Within HSE06, stannite Cu2SiTe4Zn [I-42m] is found to have a computed largest Eg near the Fermi energy of 1.124 eV and a computed occupied-unoccupied gap of 1.124 eV. Experiment gives it a band gap of 1.47 eV (tetragonal).
Within vdW-DF2, AlFe2Zn [I-4m2] is found to have a total magnetic moment per atom of 1.1 μB per atom.
a (100)-oriented Co2Ge2Lu surface [I4/mmm] (7.7 Å thin film) was studied in HISS, where its computed electronic band gap equals 0.0 eV.
A 2D form of ClSV [C2/m] (2-layer slab) was studied in r2SCAN, where its total magnetic moment per atom equals 0.7 μB per atom.
Within r2SCAN+D3(BJ), a (11-20)-oriented Pt2RhRu3 surface [P3m1] (4.1 Å thin film) is found to have a γ_surf of 3.2 J m-2.
Within HSE06, a neutral Ge vacancy in CaCoNiGe2 [I-4m2] (25-atom cell, from the pure elements) (remark: doubtful: it includes the strain energy of another functional's geometry) is found to have a formation energy E_f of 1.8 eV.
A titanium-on-scandium substitution (site 2 of 2) in S2Sc6Se3Si [C2/m] (substitution level 1/18) was studied in r2SCAN, where its electronic density of states near the Fermi level (within about 0.4 eV) equals 0.458 states/eV per atom.
The (110) surface of Mn3Co5Ni2 [P4/mmm] (3.4 Å film) was studied in PBEsol+SOC (remark: not the ground state), where its vacuum work function equals 4.6 eV.
Within HSE06, Bi2MnO6Zn [R3] is found to have a unit-cell edge length a of 5.531 Å and a c-axis lattice parameter of 13.74 Å.
Within DD-r2SCANH, a neutral copper interstitial in K2S4SbY [P2/m] (32-atom simulation cell) is found to have a computed occupied-unoccupied gap of 1.391 eV, a total spin magnetic moment of the cell of 1 μB and a largest single-site spin moment (m_max) of 0.215 μB.
ordered Na0.5Li0.5TaS2 [P-3m1] was studied in HSE06, where its computed lowest direct bandgap equals 2.029 eV.
CaIn3MgSr3 [R3m] was studied in mBEEF (remark: doubtful: it includes the strain energy of another functional's geometry), where its E_form equals -0.4 eV per atom.
Within SevenNet-l3i5 (machine-learned potential), Au3Sn3Bi [R-3] (remark: doubtful: it relaxed to a cell whose proportions differ from the given one's by over 8%) is found to have a compression modulus of 51 GPa.
YCuSTe [P21/c] was studied in r2SCAN, where its directionally averaged hole effective mass (harmonic mean) equals 0.456 m₀.
ordered Mg0.2Cd0.8S0.6Se0.4 [R3m] was studied in HSE06, where its E_form equals -0.9 eV per atom.
Within r2SCAN, the (110) surface of ScMnRh2 [Fm-3m] (8.7 Å film) is found to have a vacuum work function of 4.1 eV.
Within r2SCAN, a neutral vacancy on the tantalum sublattice in Ru3Ta2 [I4/mmm] (25-atom supercell, Ru-rich conditions) is found to have a formation energy E_f of 2.3 eV.
A neutral platinum-on-copper antisite (site 1 of 2) in Cu6PtZn [P4/mmm] (32-atom supercell, referenced to the pure elements) was studied in PET-MAD-S 1.6 (machine-learned potential), where its formation energy E_f equals -0.3 eV.
YSc4In2N7 [C2/m] was studied in AM05, where its computed largest Eg near the Fermi energy equals 0.818 eV and its computed occupied-unoccupied gap equals 0.818 eV.
Cs2Pb2Se4Sr [C2/m] was studied in r2SCAN, where its computed largest Eg near the Fermi energy equals 1.444 eV and its computed occupied-unoccupied gap equals 1.444 eV.
a (110)-oriented Co2Fe4Mn3Ni surface [Pmmm] (4.0 Å thin film) was studied in HSE06 (remark: doubtful), where its vacuum work function equals 4.6 eV.
Within r2SCAN, InAlPSb [P3m1] is found to have an electronic density of states near the Fermi level (within about 0.4 eV) of 0.061 states/eV per atom.
a (10-10)-oriented AgIn3Ir2Y3 surface [P-62m] (13.1 Å thin film) was studied in PBEsol, where its vacuum work function equals 3.4 eV.
Within PBEsol, In7S8Zr [Cm] (two solute atoms near each other) (remark: doubtful: the reference from which the result counts may be unsound) is found to have a pair interaction energy (negative = attractive) of 0.407 eV.